First-principles data

Compound & Space group & Case & Method & Result \\
\hline
Rb2TiCl4Br2 & I4/mmm & (100) surface, 3.6 Å film & DFT-PBEsol & ionization potential 6.62 eV \\
copper indium sulfide (CuInS$_2$) & Pna2$_1$ & (0 1 0) face, 15.5 Å film & r²SCAN+D3(BJ) & surface energy 0.67 J/m² \\